First-principles data

With r²SCAN+rVV10, we obtain for a t-Hf0.5Zr0.5O2 (001) slab in vacuum (P42/nmc, 8 cation layers) (indexed on a 3.6 × 3.6 × 5.2 Å cell, Hf and Zr in alternate planes, in-plane lattice relaxed, with areas as cut, bare) (remark: not checked against measurements; the film left that phase as it relaxed, and what it became depends on the search) a vertical distance from cation layer 1 to cation layer 2, counted from the surface and averaged over the upper and lower faces of 2.458 Å, a vertical distance from cation layer 2 to cation layer 3, counted from the surface and averaged over the upper and lower faces of 2.730 Å, a vertical distance from cation layer 3 to cation layer 4, counted from the surface and averaged over the upper and lower faces of 2.439 Å and a vertical distance from cation layer 4 to cation layer 5, counted from the surface and averaged over the upper and lower faces of 2.720 Å.
With r²SCAN+rVV10, we obtain for a free-standing (-111) film of 5 cation layers cut from monoclinic (P21/c) ZrO2 (with 4 H2O taken up on each face per 44 Å² cell) (remark: not checked against measurements) a vertical distance from cation layer 1 to cation layer 2, counted from the surface and averaged over the upper and lower faces of 3.159 Å and a vertical distance from cation layer 2 to cation layer 3, counted from the surface and averaged over the upper and lower faces of 3.168 Å.
Calculations on a free-standing (101) film of 8 cation layers cut from polar orthorhombic (Pca21) HfO2 (polar axis c, at +1.5% biaxial strain, with 1 × (OH⁻ added on the positive face and H⁺ added on the negative face) per 37 Å² cell) with r²SCAN+rVV10 (remark: not checked against measurements) yield an out-of-plane distance between metal-ion layers 1 and 2, numbered from the positively poled face of 1.369 Å, an out-of-plane distance between metal-ion layers 2 and 3, numbered from the positively poled face of 1.953 Å, an out-of-plane distance between metal-ion layers 3 and 4, numbered from the positively poled face of 1.747 Å, an out-of-plane distance between metal-ion layers 4 and 5, numbered from the positively poled face of 1.822 Å, an out-of-plane distance between metal-ion layers 5 and 6, numbered from the positively poled face of 1.752 Å and an out-of-plane distance between metal-ion layers 6 and 7, numbered from the positively poled face of 1.899 Å.